Calculated properties

KBiHf2O6 (Amm2), initial space group Amm2
functional: DFT (PBE)
computed minimum direct energy gap: 3.860 eV